DFT results

Calculations on A15 Ta3Sb with r2SCAN meta-GGA yield a free-carrier plasma frequency of 2.50 eV, an rms band velocity at the Fermi level of 3.89 ×10⁵ m/s and a ρ·λ of 31.7 ×10⁻¹⁶ Ω m².
Calculations on ScHfGe (#129) with r2SCAN meta-GGA yield a free-carrier plasma frequency of 3.08 eV, an rms band velocity at the Fermi level of 3.69 ×10⁵ m/s, a ρ·λ of 20.4 ×10⁻¹⁶ Ω m², a ħω_p,min of 1.72 eV, a maximum Drude plasma frequency of 3.57 eV and a resistivity–mean free path product along the best axis of 15.5 ×10⁻¹⁶ Ω m².
Calculations on Ba5Cu (#8) with r2SCAN meta-GGA yield a free-carrier plasma frequency of 0.85 eV, an rms band velocity at the Fermi level of 1.71 ×10⁵ m/s, a ρ·λ of 128 ×10⁻¹⁶ Ω m², a ħω_p,min of 0.59 eV, a maximum Drude plasma frequency of 0.98 eV and a resistivity–mean free path product along the best axis of 103 ×10⁻¹⁶ Ω m².
Calculations on SrIr2GaGe (#129) with r2SCAN meta-GGA yield a free-carrier plasma frequency of 4.05 eV, an rms band velocity at the Fermi level of 5.84 ×10⁵ m/s, a ρ·λ of 17.7 ×10⁻¹⁶ Ω m², a ħω_p,min of 3.61 eV, a maximum Drude plasma frequency of 4.25 eV and a resistivity–mean free path product along the best axis of 15.6 ×10⁻¹⁶ Ω m².
With r2SCAN meta-GGA, we obtain for Hf2WCr3 (#166) a free-carrier plasma frequency of 3.65 eV, an rms band velocity at the Fermi level of 4.35 ×10⁵ m/s, a ρ·λ of 17.5 ×10⁻¹⁶ Ω m², a ħω_p,min of 3.55 eV, a maximum Drude plasma frequency of 3.84 eV and a resistivity–mean free path product along the best axis of 17.1 ×10⁻¹⁶ Ω m².
Calculations on HfPdGa2 (#123) with r2SCAN meta-GGA yield a free-carrier plasma frequency of 5.86 eV, an rms band velocity at the Fermi level of 7.27 ×10⁵ m/s, a ρ·λ of 10.7 ×10⁻¹⁶ Ω m², a ħω_p,min of 5.40 eV, a maximum Drude plasma frequency of 6.07 eV and a resistivity–mean free path product along the best axis of 10.1 ×10⁻¹⁶ Ω m².
With r2SCAN meta-GGA, we obtain for YPdAl3 (#11) a free-carrier plasma frequency of 4.50 eV, an rms band velocity at the Fermi level of 6.30 ×10⁵ m/s, a ρ·λ of 15.8 ×10⁻¹⁶ Ω m², a ħω_p,min of 3.02 eV, a maximum Drude plasma frequency of 5.98 eV and a resistivity–mean free path product along the best axis of 9.08 ×10⁻¹⁶ Ω m².
Calculations on SrCaRh2In4 (#38) with r2SCAN meta-GGA yield a free-carrier plasma frequency of 4.44 eV, an rms band velocity at the Fermi level of 6.20 ×10⁵ m/s, a ρ·λ of 16.3 ×10⁻¹⁶ Ω m², a ħω_p,min of 3.30 eV, a maximum Drude plasma frequency of 4.96 eV and a resistivity–mean free path product along the best axis of 12.4 ×10⁻¹⁶ Ω m².
Calculations on Fe2PtAu (#123) with r2SCAN meta-GGA yield a free-carrier plasma frequency of 6.49 eV, an rms band velocity at the Fermi level of 5.94 ×10⁵ m/s, a ρ·λ of 8.96 ×10⁻¹⁶ Ω m², a ħω_p,min of 5.92 eV, a maximum Drude plasma frequency of 6.76 eV and a resistivity–mean free path product along the best axis of 7.68 ×10⁻¹⁶ Ω m².
With r2SCAN meta-GGA, we obtain for La2Sc3Sn4 (#14) a free-carrier plasma frequency of 1.75 eV, an rms band velocity at the Fermi level of 2.34 ×10⁵ m/s, a ρ·λ of 39.8 ×10⁻¹⁶ Ω m², a ħω_p,min of 1.31 eV, a maximum Drude plasma frequency of 2.02 eV and a resistivity–mean free path product along the best axis of 32.0 ×10⁻¹⁶ Ω m².
Calculations on V2Fe2Co2GeSi (#115) with r2SCAN meta-GGA yield a free-carrier plasma frequency of 1.72 eV, an rms band velocity at the Fermi level of 2.09 ×10⁵ m/s, a ρ·λ of 35.6 ×10⁻¹⁶ Ω m², a ħω_p,min of 1.71 eV, a maximum Drude plasma frequency of 1.72 eV and a resistivity–mean free path product along the best axis of 35.1 ×10⁻¹⁶ Ω m².
With r2SCAN meta-GGA, we obtain for ordered SrGa1.5Al0.5 (#69) a free-carrier plasma frequency of 3.65 eV, an rms band velocity at the Fermi level of 5.72 ×10⁵ m/s, a ρ·λ of 22.3 ×10⁻¹⁶ Ω m², a ħω_p,min of 2.65 eV, a maximum Drude plasma frequency of 4.08 eV and a resistivity–mean free path product along the best axis of 18.4 ×10⁻¹⁶ Ω m².
Calculations on Pt9ZnGa2 (#123) with r2SCAN meta-GGA yield a free-carrier plasma frequency of 4.80 eV, an rms band velocity at the Fermi level of 4.22 ×10⁵ m/s, a ρ·λ of 9.78 ×10⁻¹⁶ Ω m², a ħω_p,min of 4.44 eV, a maximum Drude plasma frequency of 4.98 eV and a resistivity–mean free path product along the best axis of 9.10 ×10⁻¹⁶ Ω m².
With r2SCAN meta-GGA, we obtain for TaPd12Sn3 (#123) a free-carrier plasma frequency of 2.18 eV, an rms band velocity at the Fermi level of 4.43 ×10⁵ m/s, a ρ·λ of 47.6 ×10⁻¹⁶ Ω m², a ħω_p,min of 0.98 eV, a maximum Drude plasma frequency of 2.58 eV and a resistivity–mean free path product along the best axis of 34.0 ×10⁻¹⁶ Ω m².
With r2SCAN meta-GGA, we obtain for Mg2FeCoGe2 (#72) a free-carrier plasma frequency of 2.18 eV, an rms band velocity at the Fermi level of 3.40 ×10⁵ m/s, a ρ·λ of 37.4 ×10⁻¹⁶ Ω m², a ħω_p,min of 1.75 eV, a maximum Drude plasma frequency of 2.41 eV and a resistivity–mean free path product along the best axis of 30.1 ×10⁻¹⁶ Ω m².
With r2SCAN meta-GGA, we obtain for LaRhAuSn2 (#129) a free-carrier plasma frequency of 4.58 eV, an rms band velocity at the Fermi level of 6.30 ×10⁵ m/s, a ρ·λ of 15.4 ×10⁻¹⁶ Ω m², a ħω_p,min of 3.40 eV, a maximum Drude plasma frequency of 5.07 eV and a resistivity–mean free path product along the best axis of 12.8 ×10⁻¹⁶ Ω m².
Calculations on Bi5Ga2O12 (C2/m) with r2SCAN meta-GGA yield a free-carrier plasma frequency of 0.93 eV, an rms band velocity at the Fermi level of 1.13 ×10⁵ m/s, a ρ·λ of 72.8 ×10⁻¹⁶ Ω m², a ħω_p,min of 0.57 eV, a maximum Drude plasma frequency of 1.32 eV and a resistivity–mean free path product along the best axis of 40.8 ×10⁻¹⁶ Ω m².
With r2SCAN+rVV10, we obtain for La3AgN (#62) a free-carrier plasma frequency of 2.32 eV, an rms band velocity at the Fermi level of 2.96 ×10⁵ m/s, a ρ·λ of 29.6 ×10⁻¹⁶ Ω m², a ħω_p,min of 1.77 eV, a maximum Drude plasma frequency of 2.76 eV and a resistivity–mean free path product along the best axis of 22.5 ×10⁻¹⁶ Ω m².
With r2SCAN meta-GGA, we obtain for CaFeSi2 (P21/m) a free-carrier plasma frequency of 2.44 eV, an rms band velocity at the Fermi level of 3.14 ×10⁵ m/s, a ρ·λ of 27.6 ×10⁻¹⁶ Ω m², a ħω_p,min of 1.64 eV, a maximum Drude plasma frequency of 3.35 eV and a resistivity–mean free path product along the best axis of 14.8 ×10⁻¹⁶ Ω m².
With r2SCAN meta-GGA, we obtain for MgPtAs (#216) a free-carrier plasma frequency of 6.04 eV, an rms band velocity at the Fermi level of 7.80 ×10⁵ m/s and a ρ·λ of 11.2 ×10⁻¹⁶ Ω m².
With r2SCAN meta-GGA, we obtain for Sc2CoGa8 (#123) a free-carrier plasma frequency of 4.92 eV, an rms band velocity at the Fermi level of 7.06 ×10⁵ m/s, a ρ·λ of 15.0 ×10⁻¹⁶ Ω m², a ħω_p,min of 3.55 eV, a maximum Drude plasma frequency of 5.48 eV and a resistivity–mean free path product along the best axis of 12.5 ×10⁻¹⁶ Ω m².
Calculations on YAu2Zn (R-3m) with r2SCAN meta-GGA yield a free-carrier plasma frequency of 6.73 eV, an rms band velocity at the Fermi level of 8.46 ×10⁵ m/s, a ρ·λ of 9.87 ×10⁻¹⁶ Ω m², a ħω_p,min of 5.46 eV, a maximum Drude plasma frequency of 7.28 eV and a resistivity–mean free path product along the best axis of 8.75 ×10⁻¹⁶ Ω m².
With r2SCAN meta-GGA, we obtain for Mg5Pt6In (#71) a free-carrier plasma frequency of 6.54 eV, an rms band velocity at the Fermi level of 11.6 ×10⁵ m/s, a ρ·λ of 13.6 ×10⁻¹⁶ Ω m², a ħω_p,min of 5.52 eV, a maximum Drude plasma frequency of 8.08 eV and a resistivity–mean free path product along the best axis of 8.95 ×10⁻¹⁶ Ω m².
Calculations on Y2CuSi3 (P6/mmm) with r2SCAN meta-GGA yield a free-carrier plasma frequency of 3.37 eV, an rms band velocity at the Fermi level of 5.14 ×10⁵ m/s, a ρ·λ of 23.1 ×10⁻¹⁶ Ω m², a ħω_p,min of 2.89 eV, a maximum Drude plasma frequency of 3.59 eV and a resistivity–mean free path product along the best axis of 20.6 ×10⁻¹⁶ Ω m².